DFT results

When La8As4P3S in #166 is calculated with r²SCAN+rVV10, the g(E_F) is 0.18 per eV per atom. When Sr2CuO2Br in #166 is calculated with r2SCAN meta-GGA, the electron DOS mass m_de is 1.6 mₑ, the electron effective density of states (Nc) at 300 K is 5.3e+19 per cm³, the CB1–CB2 separation is 1.42 eV, the hole eff. mass is 18 mₑ, the hole density-of-states effective mass is 26 mₑ and the N_V (300 K) is 3.3e+21 per cm³. When Hg3UTe2Cl6 in #14 is calculated with r²SCAN+rVV10, the U magnetic moment is 1.88 μB. When the Fe-Pt-Zn-Ga compound FePt4ZnGa2 in #123 is calculated with r2SCAN meta-GGA, the E_f is -0.53 eV/atom. When Pb5(PO4)3F in P63/m is calculated with r2SCAN meta-GGA, the elastic constant C11 is 115 GPa, the elastic constant C12 is 52.1 GPa, the elastic constant C13 is 52.1 GPa, the elastic constant C33 is 118 GPa and the elastic constant C44 is 23.2 GPa. When KSr2IO6 in #14 is calculated with r2SCAN meta-GGA, the conduction-band effective mass is 0.68 mₑ. When the V-Rh-Au compound V2Rh2Au in #127 is calculated with r2SCAN meta-GGA, the shortest V–Rh distance is 2.52 Å and the distance between nearest gold atoms is 2.77 Å. When K2AuTaS4 in Fddd is calculated with r²SCAN+rVV10, the principal component of the electric field gradient at the potassium site is 0.58 ×10²¹ V/m², the (V_xx − V_yy)/V_zz at the K site is 0.61, the modulus of the potassium nuclear quadrupole coupling e²Qq/h is 0.852 MHz, the max. NQR freq. (K) is 0.452 MHz, the principal component of the electric field gradient at the tantalum site is 4.84 ×10²¹ V/m² and the (V_xx − V_yy)/V_zz at the Ta site is 0.63. We ran r2SCAN meta-GGA on NaGd(SO4)2 in #11 and found that its elastic constant C11 is 94.6 GPa, its elastic constant C12 is 18.5 GPa, its elastic constant C13 is 23.9 GPa, its elastic constant C22 is 154 GPa, its elastic constant C23 is 20.1 GPa and its elastic constant C33 is 55.3 GPa. We ran r2SCAN meta-GGA on the Ba-Sr-Au compound BaSr3Au3 in #63 and found that its interband part of Im ε(ω) at a photon energy of 3 eV is 1.5 and its interband part of Im ε(ω) at a photon energy of 5 eV is 4.3. When potassium zinc gold selenide (KZnAuSe2) in #67 is calculated with r²SCAN+rVV10, the energy above the ground-state hull is 30 meV per atom, the cohesive energy E_c is 3.15 eV/atom, the volumetric mass density is 5.86 g/cm³ and the formation energy per atom including spin-orbit coupling is -0.775 eV/atom. We ran r2SCAN meta-GGA on Er4RhIn in F-43m and found that its B_0 is 70 GPa.